{"compound": "SnInPSe", "space_group": "P3m1", "method": "PBEsol on HSE06 bands + SOC", "direction-averaged μ_e at 300 K [cm²/(V s)]": 2672, "electron mobility perpendicular to the c axis at 300 K [cm²/(V s)]": 2177, "electron mobility along the c axis at 300 K [cm²/(V s)]": 3662, "μ_p at 300 K (isotropic average) [cm²/(V s)]": 311.6, "basal-plane μ_p at 300 K [cm²/(V s)]": 89.36, "300 K hole mobility along the crystallographic c axis [cm²/(V s)]": 755.9}
{"compound": "BeHgS₂", "space_group": "No. 122", "method": "PBEsol on HSE06 bands + SOC", "direction-averaged μ_e at 300 K [cm²/(V s)]": 156.9, "electron mobility perpendicular to the c axis at 300 K [cm²/(V s)]": 177.6, "electron mobility along the c axis at 300 K [cm²/(V s)]": 115.5, "basal-plane μ_p at 300 K [cm²/(V s)]": 20.68}
{"compound": "AlBP₂", "space_group": "No. 156", "system": "[112̄0] axis strained uniaxially by -2%", "method": "PBEsol on HSE06 bands + SOC", "direction-averaged μ_e at 300 K [cm²/(V s)]": 801.1, "electron mobility along the stress direction at 300 K [cm²/(V s)]": 586.0, "μ_p at 300 K (isotropic average) [cm²/(V s)]": 460.7, "μ_p (∥ stress, 300 K) [cm²/(V s)]": 939.0, "average μ_h normal to the stress axis at 300 K [cm²/(V s)]": 221.5}
{"compound": "InGaAlN₃", "space_group": "No. 8", "system": "biaxially strained by +1.6% in the (010) plane", "method": "PBEsol on HSE06 bands + SOC", "direction-averaged μ_e at 300 K [cm²/(V s)]": 1076, "average electron mobility μ_e parallel to the strain plane at 300 K [cm²/(V s)]": 1103, "electron mobility μ_⊥ (perpendicular to the strained plane, T = 300 K) [cm²/(V s)]": 1021, "μ_p at 300 K (isotropic average) [cm²/(V s)]": 37.55, "300 K average hole mobility in the plane of the applied strain [cm²/(V s)]": 8.931, "hole mobility perpendicular to the strained plane at 300 K [cm²/(V s)]": 94.79}
{"compound": "ordered Sc₀.₅In₀.₅N", "space_group": "No. 115", "system": "[001] axis strained uniaxially by -0.75%", "method": "PBEsol on HSE06 bands + SOC", "direction-averaged μ_e at 300 K [cm²/(V s)]": 691.4, "electron mobility along the stress direction at 300 K [cm²/(V s)]": 562.1, "average electron mobility perpendicular to the stress at 300 K [cm²/(V s)]": 756.0, "μ_p at 300 K (isotropic average) [cm²/(V s)]": 44.24, "μ_p (∥ stress, 300 K) [cm²/(V s)]": 50.19, "average μ_h normal to the stress axis at 300 K [cm²/(V s)]": 41.27}
{"compound": "ordered Cd₀.₂₅Zn₀.₇₅Se", "space_group": "No. 215", "method": "PBEsol on HSE06 bands + SOC", "direction-averaged μ_e at 300 K [cm²/(V s)]": 733.5, "μ_p at 300 K (isotropic average) [cm²/(V s)]": 53.63}
{"compound": "NaInS₂", "space_group": "No. 160", "method": "PBEsol on HSE06 bands + SOC", "direction-averaged μ_e at 300 K [cm²/(V s)]": 41.20, "electron mobility perpendicular to the c axis at 300 K [cm²/(V s)]": 50.38, "electron mobility along the c axis at 300 K [cm²/(V s)]": 22.82}
{"compound": "zincblende BeO", "method": "PBEsol on HSE06 bands + SOC", "direction-averaged μ_e at 300 K [cm²/(V s)]": 854.5}
{"compound": "RbRhTe2", "space_group": "R-3m", "method": "PBEsol on HSE06 bands + SOC", "direction-averaged μ_e at 300 K [cm²/(V s)]": 569.3, "electron mobility perpendicular to the c axis at 300 K [cm²/(V s)]": 726.5, "electron mobility along the c axis at 300 K [cm²/(V s)]": 255.0, "μ_p at 300 K (isotropic average) [cm²/(V s)]": 97.08, "basal-plane μ_p at 300 K [cm²/(V s)]": 139.6, "300 K hole mobility along the crystallographic c axis [cm²/(V s)]": 12.14}
{"compound": "ZnGeSe₂", "space_group": "No. 156", "method": "PBEsol on HSE06 bands + SOC", "direction-averaged μ_e at 300 K [cm²/(V s)]": 113.7, "electron mobility perpendicular to the c axis at 300 K [cm²/(V s)]": 161.9, "electron mobility along the c axis at 300 K [cm²/(V s)]": 17.25, "μ_p at 300 K (isotropic average) [cm²/(V s)]": 38.42, "basal-plane μ_p at 300 K [cm²/(V s)]": 38.77, "300 K hole mobility along the crystallographic c axis [cm²/(V s)]": 37.72}
{"compound": "MgScNO", "space_group": "P4/mmm", "system": "at 6 GPa", "method": "PBEsol on HSE06 bands + SOC", "remark": "doubtful: the result may have an error that comes from the set-up or the analysis", "direction-averaged μ_e at 300 K [cm²/(V s)]": 669.3, "electron mobility perpendicular to the c axis at 300 K [cm²/(V s)]": 973.7, "electron mobility along the c axis at 300 K [cm²/(V s)]": 60.48}
{"compound": "SiC", "space_group": "P42/mnm", "measured": "SiC (4H, P63mc): electron mobility = 1000 cm²/(V s) (in the basal plane); SiC (6H, P63mc): electron mobility = 400 cm²/(V s) (298 K, Hall mobility, n-type, donor concentration 1e16 cm-3)", "method": "PBEsol on HSE06 bands + SOC", "direction-averaged μ_e at 300 K [cm²/(V s)]": 1577, "electron mobility perpendicular to the c axis at 300 K [cm²/(V s)]": 1756}